DFT results

With DFT (LDA), we obtain for the (100) face of nickel bismuthide [Cmcm] (3.7 Å film) (remark: doubtful) a near-Fermi-level density of states (DOS, window half-width ≈ 0.2 eV) of 0.848 states/eV per atom.
Calculations on the (010) face of TiMo2NbC4 [C2/m] (4.6 Å film) with r2SCAN+SOC yield a near-Fermi-level density of states (DOS, window half-width ≈ 0.2 eV) of 0.458 states/eV per atom.
With DFT-HSE06, we obtain for the (101) face of HfTi2Al4 [I4/mmm] (16.6 Å film) a near-Fermi-level density of states (DOS, window half-width ≈ 0.2 eV) of 0.555 states/eV per atom.
Calculations on Co5InAl4 [P4/mmm] with HISS yield a near-Fermi-level density of states (DOS, window half-width ≈ 0.2 eV) of 0.231 states/eV per atom.